near-interfacial V_O defect with one S atom added, a-HfO₂ on a-InGaZn₄O₇ (0.6 angstroms inside the InGaZn₄O₇ (amorphous) from interface 1) was studied in HISS (remark: one site in one model; the glass itself may hold the carrier; includes a wider rearrangement of the stack; the same calculation in HSE06 missed its lab check), where its E(+4/0) − EV, with EV of amorphous InGaZn₄O₇ equals 2.55 eV and its E(+2/0) − EV, with EV of amorphous InGaZn₄O₇ equals 2.54 eV.

V_O near the a-Al₂O₃/a-InGaZn₄O₇ interface (at a depth of 1.0 Å in amorphous InGaZn₄O₇ from interface 1, with 1 Al, 2 Ga and 1 Zn nearest neighbors) was studied in HSE06 (remark: one site in one model; a metastable level; the glass itself may hold the carrier; not converged with the cell's size; this method missed its lab check), where its E(+1/0) − EV, with EV of amorphous InGaZn₄O₇ equals 1.88 eV, its conduction band minimum of amorphous InGaZn₄O₇ minus the (+1/0) charge transition level equals 0.60 eV, its E(+1/0) − EV, with EV of amorphous Al₂O₃ equals 1.70 eV and its conduction band minimum of amorphous Al₂O₃ minus the (+1/0) charge transition level equals 3.74 eV.